r²SCAN molecular dynamics gives the recoil ejection of Si(OH) from the surface of Si0.5Ge0.5(100):OH,H with OH at the Si and H at the Ge of each dimer, alternating sides of the row (kick along the outward normal to the group Si(OH) as a whole, which has 2 Si-Ge and 1 Si-Si bonds to the surface and whose Si lies 2.13 Å below the highest atom, 1.22 nm² cell at 0 K, one trajectory after a recoil of 8.098 eV) a magnetic moment summed over the atomic spheres of the Si(OH) at 8.8 fs of 0.00 μ_B, a magnetic moment summed over the atomic spheres of the Si(OH) at 19.3 fs of 0.00 μ_B, a magnetic moment summed over the atomic spheres of the Si(OH) at 31.3 fs of 0.00 μ_B, a magnetic moment summed over the atomic spheres of the Si(OH) at 46.3 fs of 0.01 μ_B, a magnetic moment summed over the atomic spheres of the Si(OH) at 62.8 fs of 0.01 μ_B and a magnetic moment summed over the atomic spheres of the Si(OH) at 80.8 fs of 0.11 μ_B.